Simulation summary

Crystal & Symmetry & Functional & m$_h$* (6° from a*) [m₀] & b-axis hole effective mass [m₀] & Hole mass 6° off the c-axis [m₀] \\
\hline
RaSc$_2$F$_8$ & #5 & r²SCAN & 8.1 & 20 & 23 \\